DFT-LDA predicts that the (311) surface of L12 Pt3Sn [Pm-3m] (3.6 Å film) has a workfunction of 5.12 eV.
r2SCAN+rVV10 predicts that a 2D sheet of NbMoSe3Te [Pmn21, No. 31] (2 layers thick) (remark: doubtful) has a workfunction of 5.65 eV.
optB88-vdW gives the (11-20) surface of Sc2SnN [R-3m] (6.5 Å film) a workfunction of 3.40 eV.
DFT (PBEsol) predicts that the (110) surface of MnP-type PtGe [Pnma] (9.4 Å film) has a workfunction of 4.76 eV.
TASK predicts that a (110)-oriented surface of Sr2MgAu [P4/mmm, No. 123] (thickness t = 16.1 Å) has a workfunction of 1.88 eV.
DFT (r2SCAN) gives the (110) surface of Ti2Nb2In [C2/m] (12.7 Å film) a workfunction of 3.66 eV.
HISS+SOC gives a (001) film of Sc2GaSn3 (about 8 Å thick (on the ordered crystal's own axes), with Ge for the outermost Sn) a workfunction of 4.01 eV.
vdW-DF2 predicts that a (100)-oriented surface of BaRuIrGe2 [I-4m2, No. 119] (thickness t = 4.3 Å) has a workfunction of 3.82 eV.
BEEF-vdW gives a (11-20)-oriented surface of Ir3Co [R-3m, No. 166] (thickness t = 8.0 Å) a workfunction of 4.99 eV.
DFT (PBEsol) gives a (010)-oriented surface of Hf4NbC2N3 [Cm, No. 8] (thickness t = 6.8 Å) a workfunction of 2.73 eV.
optB88-vdW predicts that a thin (001)-oriented layer of Mg2Pd4Sn3 (~9 Å slab cut parallel to the {0001} planes of the hexagonal parent structure) has a workfunction of 4.72 eV.
hybrid DFT (HSE06) gives the (110) surface of TaAu2Cu [P4mm] (10.1 Å film) a workfunction of 4.52 eV.
DFT (PBEsol) gives a (101)-oriented surface of Nb2Pd [I4/mcm, No. 140] (thickness t = 6.0 Å) a workfunction of 4.34 eV.
DFT (PBEsol) gives a (100)-oriented surface of CaRuSn [P4/nmm, No. 129] (thickness t = 11.3 Å) a workfunction of 3.63 eV.
hybrid DFT (HSE06) gives a thin (001)-oriented layer of TaMoB (roughly 8 angstroms thick, using the ordered phase's crystallographic axes) a workfunction of 3.77 eV.
r2SCAN+rVV10 gives a 2D sheet of TeAsCl [P63mc, No. 186] (3 layers thick) (remark: doubtful) a workfunction of 7.27 eV.
hybrid DFT (HSE06) gives a (001)-oriented surface of SrNi2In2 [C2/m, No. 12] (thickness t = 9.6 Å) a workfunction of 3.91 eV.
r2SCAN+D3(BJ)-ATM predicts that the (001) surface of RhPt8Pd2 [C2/m] (11.9 Å film) has a workfunction of 5.11 eV.
DFT (r2SCAN) gives a thin (100)-oriented layer of CaMg2Cu4 (slab thickness of about 8 Å, indexed in the ordered cell, Cu atoms nearest the surface replaced with Ni) a workfunction of 3.90 eV.
DFT (r2SCAN) gives the (10-10) surface of CaCuSn [P-62m] (19.1 Å film) a workfunction of 3.02 eV.
r2SCAN+rVV10 predicts that a (001)-oriented surface of Sr2TcO4 [I4/mmm, No. 139] (thickness t = 19.2 Å) has a workfunction of 2.00 eV.
DFT (PBEsol) gives a (001)-oriented surface of TiCoP [Pnma, No. 62] (thickness t = 13.5 Å) a workfunction of 3.78 eV.
DFT (PBEsol) predicts that the (100) surface of CuClI [P-1] (16.2 Å film) has a workfunction of 6.00 eV.
DFT (PBEsol) gives a (010)-oriented surface of CrRu5 [Cm, No. 8] (thickness t = 4.0 Å) a workfunction of 4.53 eV.